Calculated properties

With HSE, we obtain for baddeleyite (ZrO₂) (4-fold coordinated O) a d_O–Zr (2 nearest Zr) of 2.16 angstrom, an O–Zr stretching force constant for the 2 nearest Zr neighbors of 3.3 eV/Å², a d(O–Zr) for the 3rd nearest Zr atom of 2.25 angstrom, a k_stretch(O–Zr) for the 3rd nearest Zr of 1.0 eV/Å², an O–Zr distance (4th nearest Zr atom) of 2.26 angstrom and a bond-stretching force constant k between O and its 4th closest Zr atom of -0.5 eV/Å².